Calculated properties

* α-cristobalite SiO2(101) with 4.9 single silanols per nm², Cl atom (in Cl3HOTa; bonded to Ta; Cl-Ta 2.26 Å) of the adsorbed product of the step O-TaCl4* + H2O → O-TaCl3(OH)* + HCl (earlier: TaCl5 binds at O-H and loses Cl as HCl), coverage 0.61 per nm²: HSE06 ΔSCF on r²SCAN+rVV10 geometries (remark: not checked against measurements; the product may have lower forms) core-level Cl 2p3/2 binding-energy shift relative to Cl bonded to Ta in gaseous TaCl<sub>5</sub>, a mean over 5 such atoms -0.44 eV
* 4H-SiC (P63mc) at a substitutional In doping level of 3.8×10²⁰/cm³ (0.781% of C lattice sites), neutral dopant in a periodic supercell, hexagonal site with 4 Si neighbors, undoped r2SCAN lattice parameters, 3m site symmetry, without SOC: LAK on r²SCAN geometries (remark: not checked against measurements) computed intrinsic band gap of the host material 3.008 eV
* BAs (F-43m) at 6.25% O occupancy of the As site (2.3×10²¹ O atoms per cm³), host at its undoped r2SCAN lattice constants, regularly spaced neutral dopants with local mm2 symmetry, without spin-orbit effects: LAK on r²SCAN geometries (remark: not checked against measurements; one dopant per cell can't show mixed charge states) number of delocalized host-band carriers per dopant atom 0.00
* bare (100) surface of TiC, ordered monolayer of the carboxylic acid C5H10O2 (R-COOH → RCOO* + ½ H2, R = butyl), coverage 3.57 molecules nm⁻², 1 per surface cell: r²SCAN+rVV10 on rev-vdW-DF2 geometries (remark: this kind of calculation missed its lab check; such changes were mostly too negative) work function change upon coating -0.31 eV